Computed values

compound & symmetry & theory & energy of formation [eV/atom] \\
\hline
rhombohedral Sb$_{3}$Te$_{4}$ & R$\bar{3}$m & r2SCAN+D4 & -0.05 \\
triclinic Cu$_{8}$Ga$_{7}$RuO$_{16}$ & P1 & r2SCAN & -1.22 \\
tetragonal MnCo$_{5}$Ga$_{2}$ & I4/mmm & r2SCAN & -0.14 \\
orthorhombic La$_{2}$AlTe & Cmcm & r2SCAN & -1.12 \\
Ir8As23N & Pm & HSE06 & -0.46 \\
zircon-type NbBO$_{4}$ & - & r2SCAN & -2.80 \\
orthorhombic ZrPdAl & Amm2 & r2SCAN & -0.74 \\
orthorhombic ZnBeSe$_{2}$ & Pna2$_{1}$ & r2SCAN+rVV10 & -0.87 \\